YScAlN3 (yttrium scandium aluminum nitride) in P3m1, trigonal | r2SCAN+D3(BJ) (remark: without LO-TO splitting) | highest Γ-point phonon frequency: 689 cm^-1
rhombohedral neodymium oxyfluoride, (0001) plane strained biaxially by -4.5% | LDA | maximum local spin moment: 2.963 μ_B
As2In4NP in Cm, monoclinic | PBEsol (remark: doubtful) | VRH shear modulus G: 25.76 GPa | VRH Young's modulus: 68.51 GPa | Poisson's ratio (Hill): 0.330 | hardness (Vickers, empirical estimate): 3.890 GPa | polycrystalline longitudinal sound velocity: 4.220 km/s | transverse sound velocity vt of the polycrystalline aggregate: 2.127 km/s
ordered Ge0.5Si0.5O2 in P21, monoclinic | PBE0 | calculated bandgap: 6.68 eV
Ca2SnTeO6 in C2/m, on the lattice of Ca2TiTeO6 | PBE | average nearest-neighbour interatomic distance: 2.110 Å | mean distance between the tin site and the 6 closest atoms: 2.064 Å
ordered Hf0.5Zr0.5N in P-6m2, hexagonal | PET-OMAD-S (machine-learned potential) | volume: 11.5 Å³/atom
hexagonal tungstic oxide in P6/mmm, hexagonal, at p = 6 GPa | PBEsol | electron band mass: 0.24 m0 [experimental value: WO3 (P21/c) at ambient pressure: electron mass 0.9 m_e (298 K, approximate value)]
ZrMoSi4 in P2, +0.8% uniaxial strain along [001] | PBE | unit-cell parameter a: 4.807 Å | b: 6.637 Å | c-axis lattice parameter: 8.521 Å | ρ_calc: 5.488 g/cc | average nearest-neighbour interatomic distance: 2.578 Å | minimum first-shell distance around Zr: 2.646 Å
aluminium niobate in P-4m2, tetragonal, constrained to the ScNbO4 lattice | PBEsol | average nearest-neighbour interatomic distance: 1.934 Å | mean distance between the aluminum site and the 4 closest atoms: 1.940 Å
Au-Zn compound AuZn2 in I4/mmm, tetragonal, uniaxial ε_[110] = +2.25%, ε⊥ = 0 | vdW-DF-cx (remark: without LO-TO splitting) | highest Γ-point phonon frequency: 210 cm^-1
B3 aluminium phosphide, (110) plane strained biaxially by +2.4% | PBEsol0 | calculated bandgap: 2.75 eV [experimental value: unstrained AlP (F-43m): band gap 2.45 eV (300 K)]
ordered Sn0.25Si0.75 in Fmm2, orthorhombic, under +3.6% shear between [100] and [001] | PBEsol | calculated bandgap: 0.00 eV